Simulation summary

Crystal & Symmetry & Functional & Result \\
\hline
Cr(SeO$_3$)$_2$ & No. 14 & r²SCAN+U & n-type DOS effective mass 2.5 m_e; conduction band effective density of states N$_c$ at 300 K 1e+20 cm^-3; gap to the next-higher conduction band in the same spin channel 0.09 eV; separation between the spin-up and spin-down conduction band minima 1.78 eV; valence-band hole effective mass 4.3 m_e; valence band DOS mass 5.1 m_e \\
PaTa$_6$Cl$_{18}$ & No. 148 & r²SCAN+rVV10 & abs(m$_{spin}$) on Pa (SOC) 0.86 μB; net spin moment with SOC 0.93 μB per formula unit \\
Ti$_2$Te & No. 139 & r2SCAN & Ti 3d orbital occupancy per atom 3.1; occupied Ti 3d band center relative to the Fermi level -1.64 eV; Te 5s orbital occupancy per atom 1.7; occupied Te 5s band center relative to the Fermi level -13.22 eV; Te 5p orbital occupancy per atom 4.3; occupied Te 5p band center relative to the Fermi level -5.18 eV \\
C$_9$H$_{10}$NO$_{12}$Tb & No. 2 & r²SCAN+rVV10 & avg. Bader charge (N) -1.35 e; avg. Bader charge (H) 0.59 e; avg. Bader charge (Tb) 2.32 e; avg. Bader charge (C) 0.92 e; avg. Bader charge (O) -1.27 e \\